tetragonal barium zinc titanium selenide (BaZnTiSe$_4$) in P4/nbm, (100) surface plane, 12.2 Å thin film | HSE06 | surface energy γ 0.18 J m-2
CaIrIn4 in Pmma, (001) surface, 7.4 Å film | HSEsol (remark: doubtful: it includes the strain energy of another functional's geometry) | surface energy γ 1.08 J m-2